At the TPSS level, Ga3AlO6 (space group R3) (remark: doubtful: it includes the strain energy of another functional's geometry) shows an E_f of -2.21 eV/atom. According to DFT-LDA, PdNiSi₂ (palladium nickel silicide) (space group P2₁, monoclinic) has an E_f of -0.43 eV/atom.